DFT results

Within HSE06 hybrid DFT, a neutral silicon monovacancy (VSi) in Y4SiSe3 (I4/mmm) (32-atom cell) is found to have a DOS near EF (about ±0.4 eV) of 0.359 states/eV per atom. KGeNO (Pca21) was studied in r²SCAN+rVV10, where its calculated energy gap equals 3.5 eV. Within DD-r²SCANH, a neutral sodium-on-thallium antisite (NaTl) in TlLiNa2Cl6 (R3) (40-atom cell) is found to have a calculated HOMO-LUMO energy gap ΔEHL of 3.901 eV, a total magnetization of the cell of 2 μB and a highest spin magnetic moment among all atomic sites of 0.479 μB. Within r2SCAN meta-GGA, Nb6TeSe (Pm-3) is found to have a density ρ of 8.990 g/cm³, an average nearest-neighbor distance of 2.668 angstrom, a cell parameter a of 5.206 angstrom, an avg. distance from Te to its 12 NNs of 2.914 angstrom and an avg. distance from Se to its 12 NNs of 2.907 angstrom. A neutral indium monovacancy (VIn) (site 1 of 7) in GaIn7AsSb7 (P1) (48-atom cell) was studied in DFT (PBEsol) (remark: doubtful: the moment doesn't fit the electron count, so bands are partly filled on this k-mesh), where its total magnetization of the cell equals 0.673 μB and its highest spin magnetic moment among all atomic sites equals 0.056 μB. A (001) film of Ni2Mo (about 11 Å thick, with Pt for the outermost Ni) was studied in DFT-LDA, where its calculated energy gap equals 0.0 eV. ZnMg7Hg2Se2Te8 (Cm) was studied in r2SCAN meta-GGA, where its directionally averaged hole effective mass (harmonic mean) equals 0.265 m_e. Within vdW-DF-cx, CrCo5As (P4/mmm) (remark: doubtful) is found to have a DOS near EF (about ±0.4 eV) of 1.098 states/eV per atom, a spin polarisation near the Fermi level of -31.93 % and a highest spin magnetic moment among all atomic sites of 0.858 μB. Sn3In3Ir4 (P2/m) was studied in HSE06 hybrid DFT, where its calculated energy gap equals 0.0 eV. Zn3Cu2PdSc2Hf (Amm2) was studied in r2SCAN meta-GGA, where its DOS near EF (about ±0.4 eV) equals 0.672 states/eV per atom. Within MACE-MPA-0 (machine-learned potential), cobalt substituting for mercury (CoHg) in zinc-blende HgTe (1 in 16) is found to have an energy of substitution of 1.0 eV. A neutral La vacancy (next to 3 S and 3 Te) in La8GeTe4S3 (R-3m) (32-atom cell, from the pure elements) was studied in DFT (PBEsol), where its formation enthalpy equals 2.6 eV. Within BLYP, indium substituting for aluminum (InAl) (site 2 of 2) in D022 Al3Ta (I4/mmm) (1 in 27) is found to have a DOS near EF (about ±0.4 eV) of 0.184 states/eV per atom. CoBaSi (P4/nmm) was studied in DFT (PBEsol), where its formation energy from the elements equals -0.5 eV per atom. Sb substituting for Sn in Pd6SnBi2 (Cm) (1 in 4) was studied in DFT (PBEsol) (remark: doubtful), where its energy of substitution equals 0.4 eV. Gold substituting for lutetium (Au_Lu) in VLuO4 (C2/c) (1 in 4) was studied in HSE06 hybrid DFT, where its cell parameter a equals 4.951 angstrom, its c equals 11.48 angstrom, its average bond length at the dopant site (8 nearest neighbors) equals 2.450 angstrom and its relative change in mean atomic volume equals 2.743 %. Cobalt substituting for iridium (CoIr) (site 2 of 2) in Ir3MoZr4 (I4/mmm) (1 in 12) was studied in PET-OMat-S (machine-learned potential), where its energy of substitution equals 1.1 eV. Within r2SCAN meta-GGA, a sheet of PtHf2Se3Te3 is found to have a cell parameter a of 3.885 angstrom, a b of 19.68 angstrom and a vertical distance between the top and bottom atoms of 3.618 angstrom. BiSbSe3 (Cm) was studied in BLYP+D3 (remark: doubtful: it includes the strain energy of another functional's geometry), where its mixing energy relative to Bi2Se3 and Sb2Se3 in the P-3m1 structure equals -0.069 meV per atom. Fluorine substituting for oxygen (FO) (next to 2 Sn and 2 Zn) in SnHfZn4O8 (P2/m) (1 in 16) was studied in DFT (PBEsol), where its energy of substitution equals 0.6 eV. The (0 1 0) facet of Nb2Ti2CN3 (C2/m) (6.1 Å film) was studied in HSE06 hybrid DFT, where its E_vac − EF equals 3.4 eV. Within PET-OMat-S (machine-learned potential), Zr2Hf4CN5 (C2/m) is found to have a volume per atom of 12 A^3/atom. Within r²SCAN+D3(BJ)-ATM, Pd4Ba2SbS7 (P1) (far pair) (remark: doubtful) is found to have a total magnetization of the cell of 0.333 μB and a highest spin magnetic moment among all atomic sites of 0.090 μB. Within DFT (PBEsol), BeHgS2 (I-42d) is found to have a directionally averaged hole effective mass (harmonic mean) of 0.478 m_e, an isotropic shear modulus μ (Hill approximation) of 34.14 GPa, an aggregate Young's modulus Y (VRH) of 89.23 GPa, an elastic stiffness c11 of 112.9 GPa and an elastic stiffness c12 of 65.30 GPa.